Simulation summary

Within r²SCAN, Ta4Ir5Al [Pmmm] is found to have a wavelength of the dip in R(λ) of 720 nm and a reflectivity at the dip of 43 %.

Within r²SCAN, Sr2CuZn6Al [R-3m] is found to have a wavelength of the dip in R(λ) of 390 nm and a reflectivity at the dip of 57 %.

Sc2Rh4ZnAl [P4/mmm] was studied in r²SCAN, where its wavelength of the dip in R(λ) equals 520 nm and its reflectivity at the dip equals 35 %.

Within r²SCAN, PdCu5Al2 [Pbam] is found to have a wavelength of the dip in R(λ) of 480 nm and a reflectivity at the dip of 43 %.

Within r²SCAN, Ac3Al4Si6 [P-3m1] is found to have a wavelength of the dip in R(λ) of 610 nm and a reflectivity at the dip of 42 %.

Ca2LaCu2Zn2Si4 [Immm] was studied in r²SCAN, where its wavelength of the dip in R(λ) equals 590 nm and its reflectivity at the dip equals 40 %.

ScPtCu2 [Pmmn] was studied in r²SCAN, where its wavelength of the dip in R(λ) equals 690 nm and its reflectivity at the dip equals 43 %.

Within r²SCAN, IrAl2 [Pnma] is found to have a wavelength of the dip in R(λ) of 460 nm and a reflectivity at the dip of 39 %.

Within r²SCAN, Hf3WAl8 [R3m] is found to have a wavelength of the dip in R(λ) of 720 nm and a reflectivity at the dip of 52 %.

Within r²SCAN, TaRuPtCu [F-43m] is found to have a wavelength of the dip in R(λ) of 570 nm and a reflectivity at the dip of 48 %.

YHfPd4Al2 [P-6m2] was studied in r²SCAN, where its wavelength of the dip in R(λ) equals 540 nm and its reflectivity at the dip equals 30 %.

CaAuAl3 [I4mm] was studied in r²SCAN, where its wavelength of the dip in R(λ) equals 420 nm and its reflectivity at the dip equals 56 %.

LaAu2Ge2 [I4/mmm] was studied in r²SCAN, where its wavelength of the dip in R(λ) equals 740 nm and its reflectivity at the dip equals 50 %.

Within r²SCAN, YIrIn5 [P4/mmm] is found to have a wavelength of the dip in R(λ) of 480 nm and a reflectivity at the dip of 53 %.

Ca2BiPdO6 [P21/c] was studied in r²SCAN, where its wavelength of the dip in R(λ) equals 610 nm and its reflectivity at the dip equals 22 %.

La5RuGe2 [Pbam] was studied in r²SCAN, where its wavelength of the dip in R(λ) equals 480 nm and its reflectivity at the dip equals 48 %.

V2CrZn [P4/mmm] was studied in r²SCAN, where its wavelength of the dip in R(λ) equals 450 nm and its reflectivity at the dip equals 56 %.

Within r²SCAN, ZrTiCoPd [P4mm] is found to have a wavelength of the dip in R(λ) of 480 nm and a reflectivity at the dip of 46 %.

Within r²SCAN+rVV10, AgGeTe2 [Pmn21] is found to have a wavelength of the dip in R(λ) of 420 nm and a reflectivity at the dip of 34 %.

Y3NiPt2Pb3 [P-62m] was studied in r²SCAN, where its wavelength of the dip in R(λ) equals 490 nm and its reflectivity at the dip equals 50 %.

Within r²SCAN, Pd2CuAl3 [P4/mmm] is found to have a wavelength of the dip in R(λ) of 600 nm and a reflectivity at the dip of 46 %.

LaGa6 [P4/nbm] was studied in r²SCAN, where its wavelength of the dip in R(λ) equals 460 nm and its reflectivity at the dip equals 59 %.

Within r²SCAN, La3Pt4Al2 [C2/m] is found to have a wavelength of the dip in R(λ) of 470 nm and a reflectivity at the dip of 41 %.

Within r²SCAN, CaY3Zn2 [P4/mmm] is found to have a wavelength of the dip in R(λ) of 420 nm and a reflectivity at the dip of 41 %.